Calculated properties

When Li₂GeO₃ (lithium metagermanate) (Cmc2₁) is calculated with r2SCAN, the mean electron effective mass is 0.53 electron masses.